tetragonal ZnGeAs2 (P-4m2) by HSE06 hybrid DFT (remark: doubtful) => calculated smallest direct gap 0.303 eV; vs experiment: ZnGeAs2 (chalcopyrite, I-42d): band gap = 1.15 eV (300 K)
monoclinic Pt6SiGe3 (C2/m) by HISS => density of states within about 0.4 eV of the Fermi level 0.268 states/eV per atom, energy of mixing from Pt3Ge2 and Pt3Si2 in the Cmcm structure 5.322 meV/atom